DFT-PBEsol run on Fe, film, in (110) orientation,, ~10 Å thick, outermost Fe replaced by Co finished: net magnetic moment μ = 2.24 μ_B/atom
DFT-PBE run on Mn₃Ge (Pm3̄m, No. 221), (111) facet, 6.2 Å thin film finished: net magnetic moment μ = 1.42 μ_B/atom
WC run on Heusler Ni₂MnSn (Fm3̄m, No. 225) finished: net magnetic moment μ = 1.04 μ_B/atom [experimental value: saturation moment per atom = 0.995 μB (L2_1 Heusler)]
DFT-r2SCAN run on Co2Ni2PtCuAl6 (Pmm2) finished: net magnetic moment μ = 0.13 μ_B/atom
DFT-PBEsol run on B2 TiCo (Pm-3m) finished: net magnetic moment μ = 0.38 μ_B/atom
rev-vdW-DF2 run on CdCl2-type CoCl2 (R-3m), sheet, 3 layers finished: net magnetic moment μ = 1.00 μ_B/atom
DFT-PBEsol run on Fe₂Co (Fmmm, No. 69) finished: net magnetic moment μ = 2.23 μ_B/atom
DFT-PBEsol run on VCrBr₆, 2D sheet finished: net magnetic moment μ = 0.62 μ_B/atom
DFT-PBE run on Fe3NiB2 (Fmm2) finished: net magnetic moment μ = 0.98 μ_B/atom
DFT-r2SCAN run on Ru₂CoSn (Fm3̄m, No. 225), (110) facet, 6.5 Å thin film finished: net magnetic moment μ = 1.04 μ_B/atom
revPBE run on CoZn (P6/mmm, No. 191) finished: net magnetic moment μ = 0.65 μ_B/atom
DFT-PBE run on GdInO₃ (C2/m, No. 12) finished: net magnetic moment μ = 1.40 μ_B/atom
DFT-r2SCAN run on TiVGe4 (F222), (110) surface, 8.5 Å film finished: net magnetic moment μ = 0.20 μ_B/atom
r²SCAN+rVV10 run on H2CuSO5 (P-1), sheet, 2 layers finished: net magnetic moment μ = 0.11 μ_B/atom
PW91 run on CdMnSe2 (R3m), (11-20) surface, 8.6 Å film finished: net magnetic moment μ = 1.25 μ_B/atom
DFT-PBE run on Fe₃Si (Fm3̄m, No. 225), (110) facet, 5.9 Å thin film finished: net magnetic moment μ = 1.56 μ_B/atom